DFT results

Ba3 Bi1 Na1 O6 (space group #167), N substitutional on O ($\mathrm{N_{O}}$), 1-in-24 replacement by r²SCAN → net μ$_{spin}$ per cell 1 μB, maximum spin magnetic moment on a single atom 0.780 μB
Cm$_{3}$CdO$_{4}$ (space group #166), neutral Cm substitutional on Cd ($\mathrm{Cm_{Cd}}$), 32-atom supercell by HSE06 → net μ$_{spin}$ per cell 7.253 μB, maximum spin magnetic moment on a single atom 6.539 μB
Cu1 Na5 O2 S1 (space group #123), Mg substitutional on Cu ($\mathrm{Mg_{Cu}}$), 1-in-4 replacement by WC → net μ$_{spin}$ per cell 0.926 μB, maximum spin magnetic moment on a single atom 0.271 μB
Mg1 Se2 Zn1 (space group #8), Ni substitutional on Zn ($\mathrm{Ni_{Zn}}$) (site 1 of 2), biaxially strained by +0.8% in the (10$\bar{1}$0) plane ({211} in cubic notation), substituted fraction 1/8 by LDA (remark: doubtful: the moment doesn't fit the electron count, so bands are partly filled on this k-mesh) → net μ$_{spin}$ per cell 1.764 μB, maximum spin magnetic moment on a single atom 1.028 μB
F6 Sn1 Sr1 (space group #225), Ga substitutional on Sn ($\mathrm{Ga_{Sn}}$), 1-in-4 replacement by vdW-DF2 → net μ$_{spin}$ per cell 1 μB, maximum spin magnetic moment on a single atom 0.144 μB
Cu1 Rb2 S4 Ta1 (space group #70), neutral Rb vacancy defect ($\mathrm{Vac_{Rb}}$), 32-atom supercell by LDA (remark: doubtful) → net μ$_{spin}$ per cell 0.002 μB, maximum spin magnetic moment on a single atom 0.004 μB
scheelite-type CaMoO$_{4}$, vanadium substitutional on Mo, 1-in-8 replacement by PBEsol → net μ$_{spin}$ per cell 1 μB, maximum spin magnetic moment on a single atom 0.148 μB
Mg2 O4 Si1 (space group #164), Bi substitutional on Si ($\mathrm{Bi_{Si}}$), 1-in-6 replacement by PBEsol → net μ$_{spin}$ per cell 1 μB, maximum spin magnetic moment on a single atom 0.264 μB